DFT results

AlTi3Mg2S8 in R-3m, Au substitutional on Mg, 1 in 4 / hybrid DFT (HSE06) (remark: doubtful: it includes the strain energy of another functional's geometry) / substitution energy: 3.64 eV